{"formula": "TaPtSe3Te", "sg": "Cm", "case": "sheet, 3 layers", "xc": "HSE06+D3(BJ)", "remark": "doubtful", "work function [eV]": 4.3}
{"formula": "BaRh2B2", "sg": "I4/mmm, No. 139", "case": "(101) slab, t_film = 7.3 Å", "xc": "rev-vdW-DF2", "work function [eV]": 4.0}
{"formula": "In3Se2S2", "sg": "C2/m, No. 12", "case": "(001) slab, t_film = 6.6 Å", "xc": "PBEsol", "work function [eV]": 4.7}
{"formula": "PdPtSb2", "sg": "P-3m1, No. 164", "case": "(10-10) slab, t_film = 10.7 Å", "xc": "LDA", "work function [eV]": 4.8}
{"formula": "VW8", "sg": "I4/mmm, No. 139", "case": "(110) slab, t_film = 19.9 Å", "xc": "HSEsol", "work function [eV]": 5.0}
{"formula": "TaRh", "sg": "P4/mmm, No. 123", "case": "(101) slab, t_film = 18.2 Å", "xc": "r²SCAN+SOC", "work function [eV]": 4.5}
{"formula": "Au6CuAl2", "sg": "Fmmm, No. 69", "case": "(001) slab, t_film = 6.2 Å", "xc": "HSE06", "work function [eV]": 4.7}
{"formula": "Ru3Pt2Ni", "sg": "P3m1, No. 156", "case": "(11-20) slab, t_film = 8.1 Å", "xc": "PBEsol", "work function [eV]": 4.9}
{"formula": "aluminum diboride", "sg": "P6/mmm, No. 191", "case": "(10-11) slab, t_film = 6.1 Å", "xc": "optB88-vdW", "work function [eV]": 4.5}
{"formula": "BaIrO3", "sg": "P63mc", "case": "(10-10) surface, 9.9 Å film", "xc": "HSE06", "work function [eV]": 3.5}
{"formula": "Zr3Ni4Si2", "sg": "P-62m, No. 189", "case": "(10-10) slab, t_film = 5.4 Å", "xc": "r²SCAN+rVV10", "work function [eV]": 3.7}
{"formula": "gold", "sg": "R-3m, No. 166", "case": "(0001) slab, t_film = 7.1 Å", "xc": "optPBE-vdW", "remark": "doubtful", "work function [eV]": 5.4, "experiment": "Au (Fm-3m): work function = 5.1 eV (photoelectric)"}
{"formula": "Ir2Co", "sg": "C2/m, No. 12", "case": "(100) slab, t_film = 18.6 Å", "xc": "r²SCAN+rVV10", "work function [eV]": 5.1}
{"formula": "TiWCr2N2", "sg": "P4mm, No. 99", "case": "(110) slab, t_film = 4.1 Å", "xc": "HSE06", "work function [eV]": 4.0}
{"formula": "NiSe", "sg": "R-3m", "case": "sheet, 4 layers", "xc": "optB86b-vdW", "work function [eV]": 4.8}
{"formula": "CuClI", "sg": "P-1", "case": "(010) surface, 11.7 Å film", "xc": "LDA", "work function [eV]": 6.4}